Computed values

Calculations on Ni2InSb in No. 187 with DFT (r2SCAN) yield a magnetic moment of 0.0 Bohr magnetons per atom. With DFT (r2SCAN), we obtain for HfZr2O6 in No. 29 a magnetic moment of 0.0 Bohr magnetons per atom. Calculations on SiSe in No. 14 with HSE06+D3 yield a magnetic moment of 0.0 Bohr magnetons per atom. Calculations on CoNiSi2 in No. 11 with DFT (r2SCAN) yield a magnetic moment of 0.0 Bohr magnetons per atom. Calculations on CoSn8 in P-62m with r²SCAN+rVV10 yield a magnetic moment of 0.0 Bohr magnetons per atom. With DFT (r2SCAN), we obtain for Sc7As3Se in P3m1 (remark: the magnetic order is undecided) a magnetic moment of 0.1 Bohr magnetons per atom. Calculations on NdCuSi in No. 194 with DFT (r2SCAN) (remark: 4f moments left out) yield a magnetic moment of 0.0 Bohr magnetons per atom. With r²SCAN+rVV10, we obtain for Hf4Nb4TlSi8Sb4Te4 in No. 65 a magnetic moment of 0.0 Bohr magnetons per atom. With DFT (r2SCAN), we obtain for Mn3V3O8 in No. 2 a magnetic moment of 0.3 Bohr magnetons per atom. Calculations on LiBO2 in No. 122 with DFT (r2SCAN) yield a magnetic moment of 0.0 Bohr magnetons per atom. Calculations on Si15C17 in No. 111 with DFT (r2SCAN) yield a magnetic moment of 0.0 Bohr magnetons per atom. With DFT (r2SCAN), we obtain for Y4Rh3Pt9 in No. 166 a magnetic moment of 0.0 Bohr magnetons per atom.